{"compound": "Ba3Ag4Ge4", "space_group": "Immm, orthorhombic", "method": "r2SCAN meta-GGA", "average atomic basin volume of barium from Bader analysis [Å^3]": 27.6, "average atomic basin volume of silver from Bader analysis [Å^3]": 24.6, "average atomic basin volume of germanium from Bader analysis [Å^3]": 26.4}
{"compound": "GaSiSe3", "space_group": "C2/m, monoclinic", "method": "r2SCAN+rVV10", "average atomic basin volume of gallium from Bader analysis [Å^3]": 14.8, "average atomic basin volume of silicon from Bader analysis [Å^3]": 8.8, "average atomic basin volume of selenium from Bader analysis [Å^3]": 32.9}
{"compound": "La(SeO4)F", "space_group": "C2/m, monoclinic", "method": "r2SCAN meta-GGA", "average atomic basin volume of lanthanum from Bader analysis [Å^3]": 18.1, "average atomic basin volume of selenium from Bader analysis [Å^3]": 8.3, "average atomic basin volume of oxygen from Bader analysis [Å^3]": 17.2, "average atomic basin volume of fluorine from Bader analysis [Å^3]": 16.9}
{"compound": "NaZrVO5", "space_group": "C2/c, monoclinic", "method": "r2SCAN meta-GGA", "average atomic basin volume of sodium from Bader analysis [Å^3]": 9.3, "average atomic basin volume of zirconium from Bader analysis [Å^3]": 10.2, "average atomic basin volume of vanadium from Bader analysis [Å^3]": 7.5, "average atomic basin volume of oxygen from Bader analysis [Å^3]": 16.9}
{"compound": "GaPSe4", "space_group": "P222, orthorhombic", "method": "r2SCAN+rVV10", "average atomic basin volume of gallium from Bader analysis [Å^3]": 14.2, "average atomic basin volume of phosphorus from Bader analysis [Å^3]": 14.9, "average atomic basin volume of selenium from Bader analysis [Å^3]": 34.8}
{"compound": "La2PdCu3Al4", "space_group": "P-4m2, tetragonal", "method": "r2SCAN meta-GGA", "average atomic basin volume of lanthanum from Bader analysis [Å^3]": 22.2, "average atomic basin volume of palladium from Bader analysis [Å^3]": 26.1, "average atomic basin volume of copper from Bader analysis [Å^3]": 23.2, "average atomic basin volume of aluminum from Bader analysis [Å^3]": 12.3}
{"compound": "HfNb2Pd", "space_group": "P4mm, tetragonal", "method": "r2SCAN meta-GGA", "average atomic basin volume of hafnium from Bader analysis [Å^3]": 15.5, "average atomic basin volume of niobium from Bader analysis [Å^3]": 17.8, "average atomic basin volume of palladium from Bader analysis [Å^3]": 21.3}
{"compound": "Na4PaO5", "space_group": "I4/m", "method": "r2SCAN meta-GGA", "average atomic basin volume of sodium from Bader analysis [Å^3]": 8.1, "average atomic basin volume of protactinium from Bader analysis [Å^3]": 15.7, "average atomic basin volume of oxygen from Bader analysis [Å^3]": 16.9}
{"compound": "CsV2OS2", "space_group": "P4/mmm, tetragonal", "method": "r2SCAN meta-GGA", "average atomic basin volume of cesium from Bader analysis [Å^3]": 33.3, "average atomic basin volume of vanadium from Bader analysis [Å^3]": 9.7, "average atomic basin volume of oxygen from Bader analysis [Å^3]": 12.1, "average atomic basin volume of sulfur from Bader analysis [Å^3]": 27.2}
{"compound": "Cu2SeS3", "space_group": "Pm, monoclinic", "method": "r2SCAN meta-GGA", "average atomic basin volume of copper from Bader analysis [Å^3]": 11.3, "average atomic basin volume of selenium from Bader analysis [Å^3]": 21.5, "average atomic basin volume of sulfur from Bader analysis [Å^3]": 19.7}
{"compound": "Tb4SiBr6", "space_group": "Pbam, orthorhombic", "method": "r2SCAN+rVV10", "average atomic basin volume of terbium from Bader analysis [Å^3]": 17.9, "average atomic basin volume of silicon from Bader analysis [Å^3]": 31.4, "average atomic basin volume of bromine from Bader analysis [Å^3]": 37.3}
{"compound": "Sc2Nb4In3C3", "space_group": "C2/c, monoclinic", "method": "r2SCAN meta-GGA", "average atomic basin volume of scandium from Bader analysis [Å^3]": 10.6, "average atomic basin volume of niobium from Bader analysis [Å^3]": 15.0, "average atomic basin volume of indium from Bader analysis [Å^3]": 26.0, "average atomic basin volume of carbon from Bader analysis [Å^3]": 13.1}
{"compound": "Sr2NiF7", "space_group": "P21/c, monoclinic", "method": "r2SCAN+U", "average atomic basin volume of strontium from Bader analysis [Å^3]": 16.3, "average atomic basin volume of nickel from Bader analysis [Å^3]": 7.0, "average atomic basin volume of fluorine from Bader analysis [Å^3]": 13.6}
{"compound": "AuSbO4", "space_group": "Cc, monoclinic", "method": "r2SCAN meta-GGA", "average atomic basin volume of gold from Bader analysis [Å^3]": 15.4, "average atomic basin volume of antimony from Bader analysis [Å^3]": 9.5, "average atomic basin volume of oxygen from Bader analysis [Å^3]": 12.0}
{"compound": "LiSrPu2N4", "space_group": "Cmcm, orthorhombic", "method": "r2SCAN meta-GGA", "average atomic basin volume of lithium from Bader analysis [Å^3]": 2.7, "average atomic basin volume of strontium from Bader analysis [Å^3]": 17.8, "average atomic basin volume of plutonium from Bader analysis [Å^3]": 16.5, "average atomic basin volume of nitrogen from Bader analysis [Å^3]": 15.2}
{"compound": "TlMoH2Cl8", "space_group": "P-1, triclinic", "method": "r2SCAN+U+rVV10", "average atomic basin volume of thallium from Bader analysis [Å^3]": 30.4, "average atomic basin volume of molybdenum from Bader analysis [Å^3]": 11.2, "average atomic basin volume of hydrogen from Bader analysis [Å^3]": 3.4, "average atomic basin volume of chlorine from Bader analysis [Å^3]": 28.1}
{"compound": "HfNi6Al6", "space_group": "Immm", "method": "r2SCAN meta-GGA", "average atomic basin volume of hafnium from Bader analysis [Å^3]": 14.6, "average atomic basin volume of nickel from Bader analysis [Å^3]": 16.9, "average atomic basin volume of aluminum from Bader analysis [Å^3]": 8.5}
{"compound": "LaMg3", "space_group": "Fm-3m", "method": "r2SCAN meta-GGA", "average atomic basin volume of lanthanum from Bader analysis [Å^3]": 31.6, "average atomic basin volume of magnesium from Bader analysis [Å^3]": 24.6}
{"compound": "RaCdAs2O7", "space_group": "P-1, triclinic", "method": "r2SCAN meta-GGA", "average atomic basin volume of radium from Bader analysis [Å^3]": 27.5, "average atomic basin volume of cadmium from Bader analysis [Å^3]": 15.0, "average atomic basin volume of arsenic from Bader analysis [Å^3]": 7.8, "average atomic basin volume of oxygen from Bader analysis [Å^3]": 15.6}
{"compound": "RbInP2S7", "space_group": "C2, monoclinic", "method": "r2SCAN+rVV10", "average atomic basin volume of rubidium from Bader analysis [Å^3]": 28.9, "average atomic basin volume of indium from Bader analysis [Å^3]": 15.2, "average atomic basin volume of phosphorus from Bader analysis [Å^3]": 10.2, "average atomic basin volume of sulfur from Bader analysis [Å^3]": 30.1}
{"compound": "CuFeP2O7", "space_group": "P1, triclinic", "method": "r2SCAN+U", "average atomic basin volume of copper from Bader analysis [Å^3]": 10.7, "average atomic basin volume of iron from Bader analysis [Å^3]": 9.3, "average atomic basin volume of phosphorus from Bader analysis [Å^3]": 2.7, "average atomic basin volume of oxygen from Bader analysis [Å^3]": 13.6}
{"compound": "Sr6Co2RuO12", "space_group": "C2/m", "method": "r2SCAN+U", "average atomic basin volume of strontium from Bader analysis [Å^3]": 16.1, "average atomic basin volume of cobalt from Bader analysis [Å^3]": 7.1, "average atomic basin volume of ruthenium from Bader analysis [Å^3]": 9.3, "average atomic basin volume of oxygen from Bader analysis [Å^3]": 13.2}
{"compound": "C28H14I2N4S12", "space_group": "P-1, triclinic", "method": "r2SCAN+rVV10", "average atomic basin volume of carbon from Bader analysis [Å^3]": 9.9, "average atomic basin volume of hydrogen from Bader analysis [Å^3]": 6.2, "average atomic basin volume of nitrogen from Bader analysis [Å^3]": 21.5, "average atomic basin volume of sulfur from Bader analysis [Å^3]": 23.7, "average atomic basin volume of iodine from Bader analysis [Å^3]": 42.4}
{"compound": "La2NbN3", "space_group": "C2/c, monoclinic", "method": "r2SCAN meta-GGA", "average atomic basin volume of lanthanum from Bader analysis [Å^3]": 20.2, "average atomic basin volume of niobium from Bader analysis [Å^3]": 13.6, "average atomic basin volume of nitrogen from Bader analysis [Å^3]": 15.2}